DFT results

| Crystal | Symmetry | Case | Functional | Result |
|---|---|---|---|---|
| tetragonal AgAlTe2 | I-42d | - | DFT-r2SCAN | maximum directional lattice thermal conductivity at 300 K from the Boltzmann transport equation with r2SCAN 1.64 W/m·K; r2SCAN lattice thermal conductivity for 50 nm grains normalized to the bulk value at 300 K 48.8 % |
| spinel ZnGa2O4 | - | - | DFT-r2SCAN | maximum directional lattice thermal conductivity at 300 K from the Boltzmann transport equation with r2SCAN 23.80 W/m·K |
| BeTe | F-43m | - | DFT-r2SCAN | maximum directional lattice thermal conductivity at 300 K from the Boltzmann transport equation with r2SCAN 77.79 W/m·K |
| orthorhombic ZnAlON | Pna21 | temperature: 300 | DFT-r2SCAN | maximum directional lattice thermal conductivity at 300 K from the Boltzmann transport equation with r2SCAN 20.00 W/m·K; direction-averaged phonon thermal conductivity of the isotopically pure crystal at 300 K from the Boltzmann transport equation with r2SCAN 17.39 W/m·K; four-phonon contribution to the total scattering rate of heat-carrying phonons at 300 K (BTE, r2SCAN) 7.7 %; phonon mean free path at 50% cumulative lattice thermal conductivity at 300 K (BTE, r2SCAN) 201.5 nm; r2SCAN-BTE κl ∥ a at 300 K 15.20 W/m·K; b-axis κl at T = 300 K obtained by solving the BTE with the r²SCAN functional 15.98 W/m·K |